First-principles data

Calculations on hexagonal close-packed Tm with optB86b-vdW (remark: 4f moments left out) yield a spin moment of Tm of 0.00 μB. In the lab, it shows an ordered moment of 7 μB (hexagonal, for Tm, neutron diffraction).